Simulation summary

Formula & Space group & Functional & Remark & Result \\
\hline
trigonal ordered Hf$_{0.6}$Zr$_{0.4}$Se$_{1.4}$Te$_{0.6}$ & P3m1, No. 156 & r2SCAN+D3(BJ) & - & density of states within about 0.4 eV of the Fermi level 0.180 states/eV per atom \\
tetragonal GdCoPb$_5$ & P4/mmm, No. 123 & HSE06 & doubtful: it includes the strain energy of another functional's geometry & energy of formation -0.06 eV per atom \\